First-principles data

At the GW (G₀W₀@r2SCAN) level, layered hexagonal MgMoN₂ shows a calculated band gap of 1.3 eV.